Computed values

Within HSEsol, the (100) face of tetragonal Ti2TaNbN4 in I4/mmm, no. 139 (thickness t = 10.8 Å) is found to have a near-Fermi-level density of states (DOS, window half-width ≈ 0.2 eV) of 0.327 states/eV per atom.
Within LDA, the (10-10) face of hexagonal MnAl6Si2 in P-62m, no. 189 (thickness t = 11.8 Å) (remark: doubtful) is found to have a near-Fermi-level density of states (DOS, window half-width ≈ 0.2 eV) of 0.479 states/eV per atom.